First-principles data

Tl2PbBr4 in C2/m, -3.6% uniaxial strain along [100], other dimensions held
functional: mBEEF
calculated minimum vertical band gap: 2.645 eV

La3Ru2Ge3 in C2/m, +2% biaxial strain in the (010) plane
functional: PBEsol
cell volume per atom: 23.1 A^3/atom

Sr3Fe3Si2NbO14 in P321, spins up-up-down
functional: PBEsol+SOC
magnetization M: 0.22 Bohr magnetons per atom

SnGe2Si2 in Imm2
functional: SevenNet-0 (machine-learned potential)
Debye temperature ΘD from the average sound velocity: 255.4 K

Cd3AsCl3 in Pm
functional: HSE06
E_f: -0.86 eV per atom

GaAlNBi in Pmn2_1
functional: r2SCAN+D3(BJ)
longest N–neighbour distance in the first coordination sphere: 1.987 Å

LiAlSiS4 in I-4
functional: r2SCAN
cell volume per atom: 21.2 A^3/atom

Ti2S3Te in P3m1, at 6 GPa
functional: r2SCAN+D3(BJ)
density of states within about 0.2 eV of the Fermi energy: 0.311 states/eV per atom

Ta2Nb2VN5 in P-6m2
functional: r2SCAN
cell volume per atom: 10.4 A^3/atom

Mg4Te2I3Br in Cm
functional: optB86b-vdW
directionally averaged hole effective mass (harmonic mean): 0.486 m_0

Ag3PSe4 in Pmn2_1
functional: MS0
calculated minimum vertical band gap: 1.008 eV

NaCuCoTeSe in P3m1
functional: r2SCAN
density of states within about 0.4 eV of the Fermi energy: 0.444 states/eV per atom
degree of spin polarisation around EF: -35.52 %
maximum spin magnetic moment on a single atom: 2.232 μB

Fe2Ni3Ge in P-3m1, at 1.5 GPa
functional: r2SCAN
density of states within about 0.4 eV of the Fermi energy: 0.684 states/eV per atom
degree of spin polarisation around EF: -48.92 %
maximum spin magnetic moment on a single atom: 2.938 μB

V2Se in P4/nmm, +2.4% uniaxial strain along [001]
functional: HSE06+D3(BJ)
calculated bandgap energy: 0.00 eV

PdPtSi2 in P4mm
functional: HSE06
E_f: -0.67 eV per atom

TiNbRh6In4 in Fmmm
functional: HSE06
calculated bandgap energy: 0.00 eV